r2SCAN gives orthorhombic La10Dy2Al3Sn (Pmm2) a density ρ of 6.48 g/cc, an energy relative to competing phases of 23 meV atom⁻¹ and a DOS at EF of 1.02 per eV per atom.

r2SCAN+rVV10 gives tetragonal Y2GaS2 (P4/nmm) an E_form of -1.8 eV per atom.